{"compound": "monoclinic ordered YTa0.5Nb0.5O4", "space_group": "P2, monoclinic", "system": "substitutional nitrogen on the oxygen site (site 3 of 4), x_N = 12.5%", "method": "DFT (r2SCAN)", "remark": "doubtful", "largest spin moment on one atom [μB]": 0.486}